DFT results

NaBiCu2O4 (space group P4/nmm) | r2SCAN+U | n(O 2p) per atom summed over filled states 5.1 | band center ε_2p − E_VBM of occupied O states -2.87 eV
trigonal Rb2GdYO4 (rubidium gadolinium yttrium oxide) (space group P-3m1) | r²SCAN | n(Rb 4p) per atom summed over filled states 5.9 | band center ε_4p − E_VBM of occupied Rb states -10.15 eV | n(Gd 5d) per atom summed over filled states 1.3 | band center ε_5d − E_VBM of occupied Gd states -1.75 eV | n(Gd 4f) per atom summed over filled states 7.1 | band center ε_4f − E_VBM of occupied Gd states -1.96 eV
YMn6Sn6 (space group P6/mmm) | r²SCAN | n(Y 4d) per atom summed over filled states 2.4 | barycentre of the filled part of the Y 4d band referenced to the Fermi energy -2.47 eV | n(Mn 3d) per atom summed over filled states 5.7 | barycentre of the filled part of the Mn 3d band referenced to the Fermi energy -2.99 eV | n(Sn 5s) per atom summed over filled states 1.5 | barycentre of the filled part of the Sn 5s band referenced to the Fermi energy -7.73 eV
Sc3Ru3AlGe2 (space group P-62m) | r²SCAN | n(Sc 3d) per atom summed over filled states 1.9 | barycentre of the filled part of the Sc 3d band referenced to the Fermi energy -1.95 eV | n(Ru 4d) per atom summed over filled states 7.5 | barycentre of the filled part of the Ru 4d band referenced to the Fermi energy -1.98 eV | n(Al 3p) per atom summed over filled states 2.2 | barycentre of the filled part of the Al 3p band referenced to the Fermi energy -2.71 eV
Hf6CuSb2 (space group P-62m) | r²SCAN | n(Sb 5p) per atom summed over filled states 3.6 | barycentre of the filled part of the Sb 5p band referenced to the Fermi energy -3.95 eV
triclinic TlFe2SnCl8 (thallium iron tin chloride) (space group P1) | r2SCAN+U+rVV10 | n(Tl 6s) per atom summed over filled states 2.0 | band center ε_6s − E_VBM of occupied Tl states -3.54 eV | n(Tl 6p) per atom summed over filled states 0.7 | n(Fe 3d) per atom summed over filled states 6.0 | band center ε_3d − E_VBM of occupied Fe states -4.92 eV | n(Sn 5s) per atom summed over filled states 1.9
orthorhombic Fr2ZrAg2Po4 (space group C222) | r2SCAN+rVV10 | n(Zr 4d) per atom summed over filled states 2.9 | band center ε_4d − E_VBM of occupied Zr states -1.86 eV | n(Ag 4d) per atom summed over filled states 9.8 | band center ε_4d − E_VBM of occupied Ag states -4.03 eV | n(Po 6p) per atom summed over filled states 4.7 | band center ε_6p − E_VBM of occupied Po states -1.89 eV
hexagonal Ag6InSb (silver indium antimonide) (space group P-6m2) | r²SCAN | n(Sb 5s) per atom summed over filled states 1.8 | barycentre of the filled part of the Sb 5s band referenced to the Fermi energy -9.45 eV | n(Sb 5p) per atom summed over filled states 3.8 | barycentre of the filled part of the Sb 5p band referenced to the Fermi energy -3.56 eV
K3Ce2TiS6 (space group C2/m) | r2SCAN+rVV10 | n(K 3p) per atom summed over filled states 6.0 | band center ε_3p − E_VBM of occupied K states -14.70 eV | n(Ce 5d) per atom summed over filled states 1.8 | n(Ce 4f) per atom summed over filled states 1.2 | band center ε_4f − E_VBM of occupied Ce states -0.33 eV | n(Ti 3d) per atom summed over filled states 2.5
trigonal Sr9H14O2 (space group P-3) | r²SCAN | n(O 2p) per atom summed over filled states 5.4 | band center ε_2p − E_VBM of occupied O states -1.03 eV | n(H 1s) per atom summed over filled states 1.6 | band center ε_1s − E_VBM of occupied H states -1.08 eV
tetragonal Tl4GaBr5 (thallium gallium bromide) (space group I4/mmm) | r2SCAN+rVV10 | n(Tl 6s) per atom summed over filled states 1.9 | band center ε_6s − E_VBM of occupied Tl states -4.11 eV | n(Tl 6p) per atom summed over filled states 0.8 | n(Ga 4s) per atom summed over filled states 1.9 | band center ε_4s − E_VBM of occupied Ga states -3.38 eV | n(Ga 4p) per atom summed over filled states 0.9
orthorhombic ordered Zr1.5Ti0.5Sb (space group Immm) | r²SCAN | n(Sb 5p) per atom summed over filled states 3.7 | barycentre of the filled part of the Sb 5p band referenced to the Fermi energy -3.86 eV